DFT results

compound; symmetry; case; method; remark; result; experiment
Cd2ZnS2Se; Imm2, orthorhombic; uniaxially strained by -2.4% along [010]; PET-MAD-S 1.6+D3(BJ) (machine-learned potential); -; "strain energy per atom 2.406 meV per atom; axial stress under uniaxial loading (tensile positive) -1.361 GPa"; -
Mg2ZnO3; P-3m1, trigonal; (0001) in-plane biaxial strain of +2%, no out-of-plane cell relaxation; PBE0@PBE; -; calculated energy gap 4.60 eV; -
TiNb3O8; Immm; -1% biaxial strain in the (001) plane; r2SCAN meta-GGA; -; volume 11.3 Å^3/atom; -
Na4Cl3Br; I4/mmm; -; PW91; -; hole effective mass (harmonic mean over directions) 1.786 m_0; -
LiTaF3; P6_3/mmc, hexagonal; -; DFT (PBEsol); -; "lattice parameter along the a axis 5.470 Å; unit-cell parameter c 6.603 Å; mass density 4.753 g/cm³; mean distance to the closest neighbouring atom 1.874 Å"; -
AgCu7O4; R-3m, rhombohedral; -; DFT (PBEsol); doubtful; formation energy from the elements -0.37 eV per atom; -
Mg4ZnO5; I4/m, tetragonal; -; DFT (PBE); doubtful; hole effective mass (harmonic mean over directions) 2.485 m_0; -
SnSi2Ge3; Imm2, orthorhombic; -; HSE06 hybrid DFT; -; calculated energy gap 0.82 eV; -
Ba2TiSnO6; Fm-3m, cubic; under 8 GPa; PET-OMat-S (machine-learned potential); without LO-TO splitting; highest Γ-point phonon frequency 768 1/cm; -
PdCo3GeSi3; Pm, monoclinic; -; DFT (PBE); -; avg. NN distance at the Co site (10 neighbors) 2.546 Å; -
L10 NiCu; -; +1.5% (100) biaxial strain; EAM (force field); -; "strain energy per atom 4.736 meV per atom; avg. in-plane stress (+ = tension) 4.310 GPa"; -
ZrCoP; F-43m, cubic; -; DFT (PBE); -; electron effective mass 2.54 m_0; -
Gd4ZrNiBi9; P2/c, monoclinic; -; PBE+U; -; "lattice parameter along the a axis 9.724 Å; length of lattice vector b 9.217 Å; unit-cell parameter c 13.75 Å; lattice parameter β (conventional cell) 135.0 °"; -
BaSrZr2O6; Imm2; -1% biaxial strain in the (010) plane; rigid-ion Morse (force field); -; "strain energy per atom 3.957 meV per atom; avg. in-plane stress (+ = tension) -4.479 GPa"; -
GeBiSb3S7; P3m1, trigonal; -; DFT-LDA; -; hole effective mass (harmonic mean over directions) 0.333 m_0; -
MoHfP2; P-3m1, trigonal; uniaxially strained by +2.4% along [11-20]; PET-OMat-S (machine-learned potential); -; volume 16.3 Å^3/atom; -
Mg5Se4Te; I-4m2, tetragonal; -; DFT (PBEsol); without LO-TO splitting; highest Γ-point phonon frequency 317 1/cm; -
SiGe; R-3m; +0.75% biaxial strain in the (0001) plane; PW91; -; "strain energy per atom 1.354 meV per atom; avg. in-plane stress (+ = tension) 1.327 GPa"; -
ilmenite NaSbO3; R-3, rhombohedral; -; r2SCAN meta-GGA; -; electron effective mass 0.41 m_0; -
Y2Sc3N5; R-3m, rhombohedral; -0.5% (0001) biaxial strain; DFT-LDA; -; calculated energy gap 0.00 eV; -
BiSeCl; Pnma, orthorhombic; shear strain of +3.38% between the [010] and [001] directions; PBE+D3(BJ); -; "mean distance to the closest neighbouring atom 2.831 Å; distance from chlorine to the closest atom in its first coordination shell 2.925 Å; longest Cl bond length in the first coordination shell 2.962 Å"; -
YAlO3; R32, rhombohedral; uniaxially strained by -3% along [0001]; SCAN; doubtful; hole effective mass (harmonic mean over directions) 1.740 m_0; -
Pt4GeV; P-6m2, hexagonal; -1.2% (0001) biaxial strain; AM05; -; "mean density of states in a window of roughly ±0.2 eV centred on EF 0.968 states/eV per atom; spin polarization ratio near the Fermi energy 27.96 %; largest local spin magnetic moment μ_spin 0.786 Bohr magnetons; strain energy per atom 6.096 meV per atom; avg. in-plane stress (+ = tension) -5.454 GPa"; -
VBrCl; Cm, monoclinic; uniaxially strained by -0.5% along [100]; optB88-vdW; -; largest local spin magnetic moment μ_spin 2.720 Bohr magnetons; -
AsGaSe2Te; R3m, rhombohedral; -; PBE+D3(BJ); -; "mass density 6.138 g/cm³; mean distance to the closest neighbouring atom 2.673 Å; lattice parameter along the a axis 3.822 Å; unit-cell parameter c 27.60 Å; avg. NN distance at the As site (6 neighbors) 2.794 Å"; -
PbCuO2; P4/mmm, tetragonal; -; DFT (PBEsol); -; Debye temperature derived from elastic moduli 322.3 K; -
Ge2InGaTe5; R3m, rhombohedral; -; rev-vdW-DF2; -; mean density of states in a window of roughly ±0.2 eV centred on EF 0.298 states/eV per atom; -
Si5GeN8; Pm, monoclinic; -; HSE06@PBE; -; calculated energy gap 5.60 eV; -
GaAs; -; -; DFT (PBE); -; K0 61 GPa; bulk modulus = 75.5 GPa (300 K, adiabatic)
BaCaTiZrO6; F-43m, cubic; -; r2SCAN meta-GGA; -; "mass density 5.177 g/cm³; mean distance to the closest neighbouring atom 2.154 Å; lattice parameter along the a axis 8.089 Å; avg. NN distance at the Ba site (12 neighbors) 2.860 Å"; -
Y3AlO6; R3, rhombohedral; -; SevenNet-0 (machine-learned potential); -; lowest q = 0 optical phonon frequency ν_opt (minus sign if imaginary) 151.7 1/cm; -
YLaSi2O7; C2, monoclinic; -; MACE-MPA-0 (machine-learned potential); without LO-TO splitting; highest Γ-point phonon frequency 982 1/cm; -